Within r2SCAN with a full core hole, an O atom (of a hydroxyl; neighbours Zn at 1.88 Å (which has 4 O), In at 2.13 Å (5 O); H at 1.016 Å; 1.02 Å from the defect) at interstitial H (charge +1; as a hydroxyl; nearest metals Zn at 2.3 Å, In at 2.7 Å, Zn at 2.8 Å, In at 2.9 Å and Zn at 3.0 Å) in In-Zn-O in the amorphous phase (In:Zn at. ratio 1:2) (remark: such values missed their lab check; a learned potential made the glass; includes a lasting rearrangement of the glass) is found to have a change in oxygen K-edge X-ray absorption onset energy from that of the same atom without the defect of 1.11 eV and an E_centroid(with defect) − E_centroid(without defect) for the same atom's O K-edge absorption of 0.76 eV.

An O atom (neighbours In at 2.13 Å (which has 5 O), In at 2.29 Å (5 O), In at 2.32 Å (6 O), In at 2.33 Å (5 O); 2.4 Å from the defect) at an O vacancy (charge 0; the missing O was bonded to 3 In; nearest metals In at 1.9 Å, In at 1.9 Å, In at 2.5 Å, In at 3.0 Å and Ga at 3.4 Å) in amorphous multicomponent oxide with In, Ga and Zn cations in a mole ratio of 3:2:1 was studied in r2SCAN with a full core hole (remark: such values missed their lab check; a learned potential made the glass), where its change in oxygen K-edge X-ray absorption onset energy from that of the same atom without the defect equals -0.32 eV and its E_centroid(with defect) − E_centroid(without defect) for the same atom's O K-edge absorption equals -0.34 eV.